Crystal & System & Functional & Remark & Result \\
\hline
the reaction Mo(acac)3* → Mo(acac)2* + acac* on Mo(110) & acac: acetylacetonate & rev-vdW-DF2 & the barrier may be too low, as DFT didn't follow the whole path; an earlier saddle may be higher & Mo-C distance in the transition state (breaking bond) 3.53 Å; magnitude of the transition state's imaginary frequency (rigid slab) 62 cm-1; net Bader charge on the adsorbate in the transition state -3.63 e; zero-point correction to the forward barrier -0.03 eV \\
reaction MoCp2(NH)* → MoCp(NH)* + (Cp)* on Mo/N-terminated β-Mo2N(001) & - & rev-vdW-DF2 & the barrier may be far too high, as the path may not begin at the reactant's lowest pose & Mo-C distance in the transition state (breaking bond) 2.53 Å; magnitude of the transition state's imaginary frequency (rigid slab) 73 cm-1; net Bader charge on the adsorbate in the transition state -1.15 e; zero-point correction to the forward barrier -0.08 eV \\
the reaction MoCp2* + H* → Mo(Cp)* + CpH* on Si-terminated Mo3Si(110) & - & rev-vdW-DF2 & the saddle is only one stage's, and another may be higher; DFT didn't follow the whole path & Mo-C distance in the transition state (breaking bond) 2.25 Å; C-H distance in the transition state (forming bond) 1.50 Å; magnitude of the transition state's imaginary frequency (rigid slab) 1084 cm-1; net Bader charge on the adsorbate in the transition state -0.15 e; zero-point correction to the forward barrier -0.03 eV \\
reaction MoH2Cp2* → MoH2(Cp)* + (Cp)* on Si-terminated tetragonal MoSi2(112) & - & rev-vdW-DF2 & DFT didn't follow the whole path & Mo-C distance in the transition state (breaking bond) 2.36 Å; magnitude of the transition state's imaginary frequency (rigid slab) 57 cm-1; net Bader charge on the adsorbate in the transition state -0.09 e; zero-point correction to the forward barrier -0.08 eV \\